First-principles data

We ran r2SCAN on In$_{4}$Pt$_{3}$RhSr$_{2}$ (P$\bar{4}$m2) and found that its stiffness matrix element C$_{11}$ is 110 GPa, its stiffness matrix element C$_{12}$ is 68.9 GPa, its stiffness matrix element C$_{13}$ is 85.6 GPa, its stiffness matrix element C$_{33}$ is 127 GPa, its stiffness matrix element C$_{44}$ is 16.2 GPa and its stiffness matrix element C$_{66}$ is 24.3 GPa.
When Lu(HSeO$_{3}$)(SeO$_{3}$)·2H$_{2}$O (P2$_{1}$2$_{1}$2$_{1}$) is calculated with HSE06, the calculated direct gap E$_{g}$^dir is 6.26 eV and the calculated E$_{gap}$ with SO coupling is 6.10 eV.
We ran r2SCAN on Au$_{2}$Y$_{3}$ (P4/mbm) and found that its yttrium 4d occupation number per atom is 2.1, its normalized first moment of the occupied Y 4d projected density of states about E$_{F}$ is -1.85 eV, its gold 5d occupation number per atom is 9.5 and its normalized first moment of the occupied Au 5d projected density of states about E$_{F}$ is -5.10 eV.
We ran r2SCAN+rVV10 on HgKBr$_{2}$Cl (P2$_{1}$/m) and found that its energy above the convex hull is 17 meV atom⁻¹, its cohesive energy (E$_{coh}$) is 2.41 eV/atom, its crystallographic density D$_{x}$ is 4.59 g/cc and its DFT+SOC formation energy is -1.223 eV/atom.
We ran r2SCAN shifted to the HSE06 gap on LiCaBO$_{3}$ (lithium calcium borate) (Pbca) and found that its RI (long-wavelength limit) is 1.67, its clamped-ion dielectric permittivity ε(∞) is 2.80, its RI at 589 nm is 1.69, its Δn (long-wavelength limit) is 0.049, its birefringence at a wavelength of 589 nm is 0.051 and its reciprocal dispersive power is 65.
When RuSnSe (P2$_{1}$/c) is calculated with r2SCAN, the B$_{0}$ is 111 GPa.
When NdPr$_{2}$Ce$_{3}$N$_{6}$ (C2/m) is calculated with r2SCAN, the maximum ρλ over the transport axes is 42.6 ×10⁻¹⁶ Ω m².
When Zr$_{3}$FeF$_{15}$ (R$\bar{3}$c) is calculated with r2SCAN+U, the iron electric field gradient (V$_{zz}$) is 0.63 ×10²¹ V/m², the (V$_{xx}$ − V$_{yy}$)/V$_{zz}$ at the Fe site is 0.00, the zirconium electric field gradient (V$_{zz}$) is -3.38 ×10²¹ V/m², the (V$_{xx}$ − V$_{yy}$)/V$_{zz}$ at the Zr site is 0.16, the magnitude of e²qQ/h at the Zr site is 14.4 MHz and the position of the highest-frequency peak in the zirconium NQR spectrum is 4.30 MHz.
When IrSb$_{3}$ (iridium triantimonide) (Im$\bar{3}$) is calculated with r2SCAN, the energy offset between the first and second valence bands is 1.09 eV.
When Co2IrPt (R-3m) is calculated with r2SCAN, the bare intraband plasma frequency ħω_p is 6.55 eV, the smallest principal value of unscreened ħω_p is 4.61 eV, the −ε$_{1}$/ε$_{2}$ at 633 nm is 0.45, the solar absorptance α$_{s}$ (opaque) is 28 %, the visible transmittance T$_{vis}$ at a film thickness of 10 nm is 15 % and the width of the hyperbolic frequency range is 0.00 eV.
When SrPt2In3 (Cmcm) is calculated with r2SCAN, the small-sphere absorption in water over the 400–700 nm range is 17 μm²/μm³ and the small-sphere absorption in water over the 700–1350 nm range is 5.7 μm²/μm³.
We ran r2SCAN on Hf3Rh4Zn (P4/mmm) and found that its small-sphere absorption in water over the 400–700 nm range is 13 μm²/μm³ and its small-sphere absorption in water over the 700–1350 nm range is 8.1 μm²/μm³.
We ran r2SCAN+rVV10 on C4H2O4Pb (P21/c) and found that its Pugh ratio (K/G) is 1.73, its speed of sound (longitudinal) is 3.02 km/s, its shear wave velocity is 1.72 km/s, its v$_{m}$ is 1.91 km/s, its Debye temperature is 252 K and its minimum phonon thermal conductivity is 0.70 W m⁻¹ K⁻¹.
When Mg2PdCu (P4/mmm) is calculated with r2SCAN, the reflectivity (450 nm) is 68 %, the reflectivity (550 nm) is 64 %, the reflectivity (633 nm) is 79 % and the reflectivity (650 nm) is 81 %.
We ran r2SCAN on ZrTiO$_{4}$ (zirconium titanate) (Cmmm) and found that its electron density-of-states effective mass is 1.9 m0, its effective conduction band density of states (300 K) is 6.8e+19 per cm³, its spacing of the two lowest CBs is 0.33 eV, its hole effective mass m$_{p}$* is 1.9 m0, its valence-band density-of-states effective mass is 2.0 m0 and its effective density of states at the valence band edge at room temperature is 6.9e+19 per cm³.
We ran r2SCAN+rVV10 on C24H40N2O12 (P-1) and found that its average C Bader charge is 0.30 e, its average H Bader charge is 0.25 e, its average O Bader charge is -1.24 e and its average N Bader charge is -1.12 e.
We ran r2SCAN on AlWGe (I4mm) and found that its V/N is 15.0 Å3/atom.
We ran r2SCAN on BaNi2Al3 (Cmcm) and found that its Ba 5d PDOS at E$_{F}$ (states/eV/Ba atom) is 0.56, its Ni 3d PDOS at E$_{F}$ (states/eV/Ni atom) is 0.43 and its Al 3p PDOS at E$_{F}$ (states/eV/Al atom) is 0.33.
When Os$_{4}$Ba$_{11}$O$_{24}$ (I4$_{1}$/a) is calculated with r2SCAN shifted to the HSE06 gap, the calculated absorption onset relative to the band gap is 0.03 eV, the direct absorption onset at α = 10 μm⁻¹ is 1.48 eV, the absorption coefficient at 589 nm from direct transitions is 3.6 per μm and the ideal solar cell efficiency for a 0.5 μm thick absorber with direct absorption only is 29.6 %.
We ran r2SCAN+rVV10 on La$_{3}$GeTe$_{2}$ (Immm) and found that its reflectivity (450 nm) is 31 %, its reflectivity (550 nm) is 32 %, its reflectivity (633 nm) is 30 % and its reflectivity (650 nm) is 30 %.
We ran r2SCAN on NpCe$_{3}$Sr$_{4}$N$_{8}$ (R$\bar{3}$m) and found that its cerium 5d occupation number per atom is 1.7, its occupied Ce 5d band center relative to the valence band maximum is -2.61 eV, its cerium 4f occupation number per atom is 0.9, its occupied Ce 4f band center relative to the valence band maximum is -1.64 eV, its neptunium 6d occupation number per atom is 1.7 and its occupied Np 6d band center relative to the valence band maximum is -2.68 eV.
We ran r2SCAN+rVV10 on Sn$_{4}$TeS$_{3}$ (Pmn2$_{1}$) and found that its nearest-neighbour bond length d(Sn–S) is 2.60 angstrom and its nearest-neighbour bond length d(Sn–Te) is 3.01 angstrom.
When Ir3Au2In8 (Cmmm) is calculated with r2SCAN, the bare intraband plasma frequency ħω_p is 4.77 eV, the smallest principal value of unscreened ħω_p is 4.56 eV, the energy of the lowest-lying plasmon is 12.26 eV, the −ε$_{1}$/ε$_{2}$ at 633 nm is 0.22, the solar absorptance α$_{s}$ (opaque) is 40 % and the visible transmittance T$_{vis}$ at a film thickness of 10 nm is 30 %.
When cubic silicon diarsenide is calculated with r2SCAN, the silicon 3p occupation number per atom is 2.5, the arsenic 4s occupation number per atom is 1.6, the normalized first moment of the occupied As 4s projected density of states about E$_{F}$ is -11.18 eV, the arsenic 4p occupation number per atom is 3.4 and the normalized first moment of the occupied As 4p projected density of states about E$_{F}$ is -3.89 eV.